Calculated properties

| Crystal | Theory | Remark | Result |
|---|---|---|---|
| Al(C2H5)2Cl* → Al(C2H5)2* + Cl* on the Al-terminated Al3Ta(110) surface | rev-vdW-DF2 | - | Al-Cl distance in the transition state (breaking bond) 5.40 Å; magnitude of the transition state's imaginary frequency (rigid slab) 34 cm-1; net Bader charge on the adsorbate in the transition state -1.14 e; zero-point correction to the forward barrier -0.02 eV |
| the reaction Al(CH3)2ClF* → Al(CH3)2F* + Cl* on Al/Rh-terminated RhAl(110) | rev-vdW-DF2 | - | Al-Cl distance in the transition state (breaking bond) 2.60 Å; magnitude of the transition state's imaginary frequency (rigid slab) 59 cm-1; net Bader charge on the adsorbate in the transition state -0.85 e; zero-point correction to the forward barrier 0.01 eV |
| AlHCl2* → AlHCl* + Cl* on the Al-terminated θ-CuAl2(001) surface | rev-vdW-DF2 | - | Al-Cl distance in the transition state (breaking bond) 2.98 Å; magnitude of the transition state's imaginary frequency (rigid slab) 29 cm-1; net Bader charge on the adsorbate in the transition state -1.23 e; zero-point correction to the forward barrier -0.02 eV |
| reaction AlClI3(a) → AlI3(a) + Cl(a) on Al-terminated γ-TiAl(110) | rev-vdW-DF2 | the saddle has no imaginary mode on a rigid slab; a reactant or product has no intact minimum; further bonds break past the saddle | Al-Cl distance in the transition state (breaking bond) 2.99 Å; net Bader charge on the adsorbate in the transition state -2.03 e; zero-point correction to the forward barrier 0.00 eV |
| reaction Al(EtCp)Cl* → Al(EtCp)* + Cl* on Al/Ni-terminated NiAl(110) | rev-vdW-DF2 | - | Al-Cl distance in the transition state (breaking bond) 2.95 Å; magnitude of the transition state's imaginary frequency (rigid slab) 36 cm-1; net Bader charge on the adsorbate in the transition state 0.04 e; zero-point correction to the forward barrier 0.01 eV |
| *Al(C2H5)Cl → *Al(C2H5) + *Cl on the Al/Co-terminated CoAl(110) facet | rev-vdW-DF2 | - | Al-Cl distance in the transition state (breaking bond) 2.62 Å; magnitude of the transition state's imaginary frequency (rigid slab) 67 cm-1; net Bader charge on the adsorbate in the transition state 0.32 e; zero-point correction to the forward barrier 0.00 eV |
| *AlCl3I → *AlCl2I + *Cl on the Al/Sc-terminated Al3Sc(111) facet | rev-vdW-DF2 | - | Al-Cl distance in the transition state (breaking bond) 2.29 Å; magnitude of the transition state's imaginary frequency (rigid slab) 80 cm-1; net Bader charge on the adsorbate in the transition state -0.93 e; zero-point correction to the forward barrier -0.02 eV |
| the reaction Al(N(CH3)2)2Cl* → Al(N(CH3)2)2* + Cl* on Al/Ir-terminated IrAl(110) | rev-vdW-DF2 | - | Al-Cl distance in the transition state (breaking bond) 3.06 Å; magnitude of the transition state's imaginary frequency (rigid slab) 95 cm-1; net Bader charge on the adsorbate in the transition state -0.12 e; zero-point correction to the forward barrier -0.04 eV |